Computed values

Task: estimate the PBEsol result for the (11-20) surface of Ga4AlN2P3 [R3m] (7.2 Å film).
Answer: theoretical E<sub>g</sub> 1.1 eV